{"compound": "Hf2NbMo2C5", "space_group": "I4/mmm", "method": "PET-MAD-S 1.6 (machine-learned potential)", "lowest optical phonon at the zone centre (negative if imaginary) [cm⁻¹]": -61.86}
{"compound": "2H-WSe2", "space_group": "P63/mmc", "system": "+1.6% [1-100] uniaxial strain", "method": "GFN1-xTB (tight binding)", "lowest optical phonon at the zone centre (negative if imaginary) [cm⁻¹]": 22.63}
{"compound": "GaAlN2", "space_group": "P3m1", "system": "biaxial ε_∥ = -2.4%, (0001) plane", "method": "PBE", "lowest optical phonon at the zone centre (negative if imaginary) [cm⁻¹]": 176.2}
{"compound": "LiAgClBr", "space_group": "P4/mmm", "system": "+2.4% biaxial strain in the (100) plane", "method": "PBE+D3", "lowest optical phonon at the zone centre (negative if imaginary) [cm⁻¹]": -138.2}
{"compound": "ZrPd5", "space_group": "F-43m", "method": "PET-OMat-S (machine-learned potential)", "lowest optical phonon at the zone centre (negative if imaginary) [cm⁻¹]": -48.60}
{"compound": "Ga3Al", "space_group": "I4/mmm", "method": "PET-OMat-S (machine-learned potential)", "lowest optical phonon at the zone centre (negative if imaginary) [cm⁻¹]": 52.87}
{"compound": "Mo2MnSi", "space_group": "Fm-3m", "method": "MACE-MPA-0 (machine-learned potential)", "remark": "not the ground state", "lowest optical phonon at the zone centre (negative if imaginary) [cm⁻¹]": -60.84}
{"compound": "tetragonal WSi2", "space_group": "I4/mmm", "system": "-3.6% uniaxial strain along [001]", "method": "PBE", "lowest optical phonon at the zone centre (negative if imaginary) [cm⁻¹]": 254.4}
{"compound": "TaSbS5", "space_group": "I4mm", "method": "SevenNet-l3i5 (machine-learned potential)", "lowest optical phonon at the zone centre (negative if imaginary) [cm⁻¹]": -75.75}
{"compound": "MoPd2Co3Si3", "space_group": "Amm2", "method": "MACE-MPA-0 (machine-learned potential)", "lowest optical phonon at the zone centre (negative if imaginary) [cm⁻¹]": 101.4}
{"compound": "YAgOS", "space_group": "I-4m2", "method": "PBE", "lowest optical phonon at the zone centre (negative if imaginary) [cm⁻¹]": -246.5}
{"compound": "cubic PbHfO3", "space_group": "Pm-3m", "method": "r²SCAN", "lowest optical phonon at the zone centre (negative if imaginary) [cm⁻¹]": -122.2}
{"compound": "AgAsO3", "space_group": "C2/c", "method": "PBE", "lowest optical phonon at the zone centre (negative if imaginary) [cm⁻¹]": 34.94}
{"compound": "Hf2S3Se", "system": "sheet, ε_yy = +3%, other strain components zero, y in-plane and ⊥ shortest lattice vector", "method": "PBE", "lowest optical phonon at the zone centre (negative if imaginary) [cm⁻¹]": 49.23}
{"compound": "MoSe2", "system": "sheet, ε_biax = +3% in plane", "method": "Stillinger-Weber (force field)", "lowest optical phonon at the zone centre (negative if imaginary) [cm⁻¹]": 166.4}
{"compound": "Fe2Pt3Ni3", "space_group": "Pmm2", "method": "EAM (force field)", "lowest optical phonon at the zone centre (negative if imaginary) [cm⁻¹]": 71.23}
{"compound": "CaHfH6", "space_group": "R-3m", "method": "PET-OMat-S (machine-learned potential)", "lowest optical phonon at the zone centre (negative if imaginary) [cm⁻¹]": -535.3}
{"compound": "MgZnGe2O6", "space_group": "R3", "method": "rigid-ion Morse (force field)", "lowest optical phonon at the zone centre (negative if imaginary) [cm⁻¹]": 169.0}
{"compound": "1T-TiSe2", "space_group": "P-3m1", "system": "at p = 1.5 GPa", "method": "PBE+D3(BJ)", "lowest optical phonon at the zone centre (negative if imaginary) [cm⁻¹]": 142.9}
{"compound": "cubic ZrO2", "space_group": "Fm-3m", "system": "at p = 4 GPa", "method": "rigid-ion Morse (force field)", "lowest optical phonon at the zone centre (negative if imaginary) [cm⁻¹]": 452.9}
{"compound": "In2PAs", "space_group": "P-4m2", "system": "at p = 0.5 GPa", "method": "PET-OMAD-S (machine-learned potential)", "lowest optical phonon at the zone centre (negative if imaginary) [cm⁻¹]": 56.86}
{"compound": "ZrTa2", "space_group": "Fd-3m", "method": "r²SCAN", "lowest optical phonon at the zone centre (negative if imaginary) [cm⁻¹]": -41.03}
{"compound": "Au6InSn", "space_group": "P4/mmm", "method": "MACE-MPA-0 (machine-learned potential)", "lowest optical phonon at the zone centre (negative if imaginary) [cm⁻¹]": 27.58}
{"compound": "tausonite (SrTiO3)", "system": "+2.4% biaxial strain parallel to (110), zero out-of-plane strain", "method": "rigid-ion Morse (force field)", "lowest optical phonon at the zone centre (negative if imaginary) [cm⁻¹]": 142.3}
{"compound": "Pd4GeSi", "space_group": "C2/m", "method": "PET-OMat-S (machine-learned potential)", "remark": "doubtful", "lowest optical phonon at the zone centre (negative if imaginary) [cm⁻¹]": 93.48}
{"compound": "CdZnHg2Te4", "space_group": "P-42m", "system": "+3% [001] uniaxial strain", "method": "Stillinger-Weber (force field)", "lowest optical phonon at the zone centre (negative if imaginary) [cm⁻¹]": 55.44}
{"compound": "LaPtSb", "space_group": "P-6m2", "method": "r²SCAN", "lowest optical phonon at the zone centre (negative if imaginary) [cm⁻¹]": -38.64}
{"compound": "GaP", "space_group": "P63/mmc", "method": "LDA", "lowest optical phonon at the zone centre (negative if imaginary) [cm⁻¹]": -131.6}
{"compound": "CaMnSSe", "space_group": "R3m", "method": "PET-OMat-S (machine-learned potential)", "remark": "not the ground state", "lowest optical phonon at the zone centre (negative if imaginary) [cm⁻¹]": 101.0}
{"compound": "TiSi2", "space_group": "Fm-3m", "method": "PBE", "lowest optical phonon at the zone centre (negative if imaginary) [cm⁻¹]": 183.2}
{"compound": "beta-NiZn", "space_group": "Pm-3m", "system": "uniaxially strained by -3.6% along [001], zero transverse strain", "method": "r²SCAN", "lowest optical phonon at the zone centre (negative if imaginary) [cm⁻¹]": 262.2}
{"compound": "rutile GeO2", "system": "+2% [001] uniaxial strain", "method": "rigid-ion Morse (force field)", "lowest optical phonon at the zone centre (negative if imaginary) [cm⁻¹]": 203.1}